r²SCAN run on (221) Th3Ge2 surface (space group P4/mbm) finished: surface energy = 1.4 J/m^2
r²SCAN run on (010) CsLiZn3O4 surface (space group Cm) finished: surface energy = 0.8 J/m^2
r²SCAN+rVV10 run on (103) AgCuCdSiTe4 surface (space group I-4), different surface termination (remark: may be polar) finished: surface energy = 0.5 J/m^2
r²SCAN run on (111) Bi4MgO9 surface (space group P2/c) finished: surface energy = 0.6 J/m^2
GGA-PBEsol run on (310) Zr3P surface (space group P4_2/n) finished: surface energy = 2.0 J/m^2
r²SCAN+rVV10 run on (0001) Lu5NiPb3 surface (space group P6_3/mcm), NSP calculation finished: surface energy = 1.3 J/m^2
r²SCAN run on (01-1) Sn7TaW8O32 surface (space group P1) (remark: perhaps lowered by a distortion) finished: surface energy = 0.5 J/m^2
r²SCAN+rVV10 run on Zr2Pd (space group I4/mcm), (321) surface finished: surface energy = 2.1 J/m^2